Crystal, Space group, Functional, DOS near E_F (about ±0.4 eV) [states/eV per atom]
Ni₆ZrGe₆, "P3̄1m, trigonal", HSE06, 0.425